DFT results

Task: estimate the DFT-LDA result for NiCo₃ (Pm3̄m, No. 221).
Answer: heat of formation 0.01 eV per atom

Task: estimate the GGA-PBEsol result for BaPtSn (P6̄m2, No. 187).
Answer: heat of formation -0.74 eV per atom